First-principles data

trisilylamine adsorbed on bare β-Si3N4(0001), coverage 0.67 per nm², reacted: split into Si3NH6 (on N and Si) and 3 × H (on Si), 3 Si-H bonds opened by RPBE-D3//r²SCAN+rVV10 (remark: not checked against measurements; the surface is metastable, as it has a lower form; other products may be lower) => energy change on reactive adsorption of the gas-phase molecule (negative if exothermic) -7.36 eV
[Ge(C2H2O3)(OH)4]2− in water, octahedral, singlet, ligand bound by 1 alcohol O and 1 carboxyl O; ligand, in any protonation state: glycolate by B3LYP-D4/C-PCM with no outer waters => bond length between Ge and the ligand's alcohol O 1.910 Å, Ge–O coordination distance for the bound carboxyl group 2.060 Å, minimum germanium–oxygen bond length to an OH ligand 1.879 Å, largest Ge–O(hydroxido) bond distance 1.906 Å
H_i near the SiO2/GaN interface, both polar faces of GaN, 4.8 Å into the GaN from interface 2, the N face, (000-1), of GaN against SiO2, bonded to 1 N at charge +1, bonded to 3 Ga at charge -1 by HSE06 (remark: one site in one model) => nearest-neighbor distance of the H atom, to Ga, charge state -1 1.798 Å
rutile TiO2 with 1 Ce for Ti in 16 formula units, stress-free, space group Cm, the ideal rutile cell's axes a ≤ b by PBEsol on r²SCAN+rVV10 geometries (remark: this method missed its lab check; the rutile cell can't hold a distortion that may lower it) => aa component of the electronic dielectric tensor 7.20, b-axis optical permittivity 7.21, c-axis electronic dielectric constant 8.61
reaction CO2* → CO* + O* on Rh(211) precovered with 9.4 CO per nm², 1.07 nm² cell by RPBE//rev-vdW-DF2 (remark: not checked against measurements) => surface reaction energy ΔE, each adsorbate in its own cell 1.39 eV
a regular Si-Si bond with added S near the interface of SiO2 on Si0.5Ge0.5(001) strained to Si, 1.6 Å into the Si0.5Ge0.5 from interface 1 by HISS (remark: one site in one model; not checked against measurements) => binding energy Eb referenced to an isolated S atom, positive for a bound state, with the defect charge unchanged at 0 3.52 eV, S binding energy Eb (free-atom reference, EF at the Si0.5Ge0.5 VBM, positive = bound) 3.52 eV, S binding energy relative to the gas-phase atom (positive when bound, EF midway between the VBM and CBM of Si0.5Ge0.5) 3.52 eV, energy cost of removing the bound S as a free atom with EF at the conduction band edge of Si0.5Ge0.5 3.52 eV
GaN in P63mc, primary Ga recoil, wurtzite structure, bonded to 4 N, 192-atom cell at 0 K, kicked along [0.78 0.11 -0.89 -1], 52° from pointing at a bonded neighbour, on a line that passes 1.1 Å from the Ga atom 4.4 Å ahead by r²SCAN molecular dynamics => highest kinetic energy reached by any atom except the primary knock-on atom after a recoil of 11.9 eV 1.5 eV, highest kinetic energy reached by any atom except the primary knock-on atom after a recoil of 14.3 eV 1.7 eV, highest kinetic energy reached by any atom except the primary knock-on atom after a recoil of 17.2 eV 1.5 eV, highest kinetic energy reached by any atom except the primary knock-on atom after a recoil of 20.6 eV 1.7 eV, highest kinetic energy reached by any atom except the primary knock-on atom after a recoil of 24.8 eV 3.4 eV, highest kinetic energy reached by any atom except the primary knock-on atom after a recoil of 27.1 eV 4.3 eV
AsGa, B incorporated on the Ga sublattice next to a Ga monovacancy (B_Ga–V_Ga), charge 0, spin 3/2, about Cs symmetry, nucleus: As with 3 Ga at 2.45 to 2.46 Å, 4.33 Å from the atom with the most spin by HSE06 (remark: the ground state is unsure; the isotropic part lacks core polarization; in a test radical the isotropic part was over 25% off the all-electron value) => arsenic-75 hyperfine tensor eigenvalue with the smallest absolute value 51.0 MHz, intermediate-magnitude principal value of the ⁷⁵As hyperfine tensor 52.6 MHz, ⁷⁵As hyperfine principal component Azz (largest in magnitude) 234 MHz
gaseous VCl3(NHtBu), name: (tert-butylamido)trichlorovanadium by G0W0@ωB97X-D3(BJ)//ωB97X-D3(BJ) (remark: not checked against measurements) => binding energy of the occupied level numbered 7 from the HOMO, degenerate sets counted once 12.3 eV, binding energy of the occupied level numbered 8 from the HOMO, degenerate sets counted once 12.4 eV, binding energy of the occupied level numbered 9 from the HOMO, degenerate sets counted once 12.5 eV, binding energy of the occupied level numbered 10 from the HOMO, degenerate sets counted once 12.5 eV, binding energy of the occupied level numbered 11 from the HOMO, degenerate sets counted once 12.8 eV, binding energy of the occupied level numbered 12 from the HOMO, degenerate sets counted once 12.9 eV
Fe_2 on single-layer MoSe2, lowest flat-lying form by r²SCAN+rVV10 (remark: the flat form isn't level) => smallest Fe-Fe separation within the cluster 2.22 Å, shortest adsorbate–Se(surface) distance 2.31 Å, Bader charge transfer from the cluster to the support (positive when the cluster loses electrons) 0.62 e, cluster-projected net spin moment, Hirshfeld scheme 6.2 Bohr magnetons, binding energy of the cluster to the surface, relative to the free cluster in the same frozen geometry (positive if bound) 1.87 eV
AlN, Ge incorporated on the Al sublattice next to Hf incorporated on the Al sublattice (Ge_Al–Hf_Al), charge 0, atom: N with 3 Al at 1.80 to 2.00 Å and 1 Hf at 2.00 Å, 2.0 Å from the defect by r²SCAN ΔSCF (remark: such values missed their lab check) => N 1s core-level shift (CLS) referenced to the ideal bulk crystal -1.44 eV, initial-state N 1s binding-energy shift with respect to the pristine crystal -1.20 eV, screening contribution to the N 1s binding-energy shift with respect to the pristine crystal -0.24 eV
porous carbon-doped oxide (SiCOH) with a methyl-to-silicon ratio of 2:3 (Si27C18O45H54 supercell), one NO molecule, at one cell's bottleneck, centred 2.87 Å from the nearest atom of the undisturbed glass, closest contact O to H 2.82 Å by PBE0-D3(BJ) on r²SCAN+rVV10 geometries (remark: not checked against measurements; the glass is a bond-switching model; the search can miss sites where the gas takes an electron or reacts; a lower path may be missing; the top is approximate, as no saddle converged) => gas permeation barrier, taken as the maximum insertion energy along the easiest path through the glass with respect to the free gas -0.15 eV, migration energy Em (deepest site to the peak of the lowest-barrier path across the glass) 0.02 eV
interstitial carbon near the 4H-SiC(0001)/Al2O3 interface, 1.1 Å into the amorphous Al2O3 from interface 1, the Si face, (0001), of 4H-SiC against Al2O3, bonded to 1 Al + 2 O at charge +2, bonded to 3 Al + 1 O at charge -2 by HSE06 (remark: one site in one model; includes a wider rearrangement of the stack; the defect moves or rebonds away from this site; not converged with the cell's size; its depth differs with its charge; this method missed its lab check; includes rebonding) => mass-weighted distortion ΔQ (0/-2) 19.8 amu^½ Å
germanium (100) surface, initially bare with p(2×2) buckled dimers, with 6.3 × 10¹⁴ S atoms/cm² adsorbed, reaction S(g) → S(surface), 1.28 nm² cell by HSE06//r²SCAN+rVV10 (remark: r2SCAN+rVV10 missed its lab check on metals; a rebuilt layer, which a real surface needn't reach) => integral reaction energy at this coverage, averaged from zero coverage -4.01 eV
the reactant complex of the gas-phase ligand exchange PtF6 + Ga(CH3)3 → Pt(CH3)F5 + Ga(CH3)2F, triplet by ωB97X-D3(BJ) => Ga-F bond distance (bond that forms during the reaction) 2.02 Å, MBO of the Ga–F bond that forms in the reaction 0.39
interstitial O near the interface of SiO2 on 4H-SiC(1-100), 0.1 Å into the amorphous SiO2 from interface 2, bonded to 3 Si at charge +2, bonded to 2 Si at charge -2, Fermi level at the VBM of 4H-SiC, against O2 molecules by HSE06 (remark: one site in one model; its rebonding leaves an atom further out short of a bond; not checked against measurements) => E_f (q = -1) 2.11 eV